First-principles data

According to r2SCAN with HSE06 band edges, an Al-on-Sn substitution (Al_{Sn}) in inverse spinel zinc orthostannate [Imma] (remark: further charges may be stable) has a transition level above valence band (0/-1) of 0.83 eV and a transition level below conduction band (0/-1) of 1.99 eV.

According to r2SCAN, dilute-limit V incorporation in alpha-tungsten disilicide (remark: it replaces W) has a heat of solution at saturation of 0.03 eV and a change of volume of -2.5 Å³ per solute atom.

According to r2SCAN with HSE06 band edges, a Ni-on-Al substitution (Ni_{Al}) in hexagonal Al₅C₃N [P6₃/mmc] (crystallographic site 4f, x/a = 1/3, y/b = 2/3, z/c = 0.05) has an emission width at 300 K (electron capture at charge 0) of 0.57 eV.

According to r2SCAN+rVV10, a (100)-oriented tetragonal Bi₂Sc₂BaS surface [P4/mmm] (terminated by half a plane of ScBi₂ over BaScS) has an outer atoms move out from slab middle (Sc) of -0.16 Å and an outer atoms move out from slab middle (Bi) of -0.32 Å.

At the r2SCAN+rVV10 level, a random alloy of GeSe0.219S1.781 [I-42d] shows a volume of 24 Å³/atom.

At the HSE06 level, a Mg-on-Sc substitution (Mg_{Sc}) in orthorhombic HfScCuS₄ [Imma] shows a transition level above valence band (0/-1) of 0.01 eV and a transition level below conduction band (0/-1) of 0.89 eV.

According to r2SCAN+rVV10 with HSE06 band edges, a P-on-Te substitution (P_{Te}) in ZnTe (zinc telluride) (Δμ at the growth limit of lowest defect ΔH_f) has a formation energy with Fermi level in mid gap of -0.08 eV.

According to r2SCAN, a substitutionally disordered alloy of Zr₀.₉₃₈Ru₀.₀₆₂O₂ [P2₁/c] has an energy of formation of -3.6 eV/atom.